{"compound": "ordered Mg0.5Hg0.5Te", "space_group": "P-4m2, tetragonal", "method": "HSE06", "remark": "doubtful: it includes the strain energy of another functional's geometry", "HgTe–MgTe mixing energy (F-43m endmembers as reference) [meV atom⁻¹]": 8.410}